vacuum-separated HfO2 (101) slab containing 8 cation planes and constructed from the non-centrosymmetric orthorhombic structure (space group Pca2_1), polar axis c, with 2 × (OH⁻ added on the positive face and H⁺ added on the negative face) per 36 Å² cell by one-shot HSE06 on r2SCAN+rVV10 orbitals and geometries (remark: not checked against measurements; includes the effect of the field from its faces' net charge; the bare film is only metastable) -> H2O uptake energy of the bare film, normalised to the number of charge pairs placed on its faces (negative if favourable) -1.881 eV
vacuum-separated ZrO2 (101) slab containing 8 cation planes and constructed from the non-centrosymmetric orthorhombic structure (space group Pca2_1), polar axis c, with 1 × (O added as a peroxide) on each face per 37 Å² cell by PBEsol on r2SCAN+rVV10 geometries (remark: not checked against measurements; includes the effect of the field from its faces' net charge; the bare film is only metastable; it may have no barrier to the lower form; only metastable) -> energy change on O2 uptake by the bare film to form peroxide, per oxygen atom added (negative if favored) -0.059 eV
vacuum-separated Hf0.5Zr0.5O2 (101) slab containing 8 cation planes and constructed from the non-centrosymmetric orthorhombic structure (space group Pca2_1), polar axis c, Hf and Zr in alternate planes, with 1 HCl taken up on each face per 37 Å² cell by r2SCAN+rVV10 (remark: not checked against measurements; includes the effect of the field from its faces' net charge; the bare film is only metastable; it may have no barrier to the lower form; only metastable) -> adsorption energy per HCl relative to the bare film (negative if favorable) -2.837 eV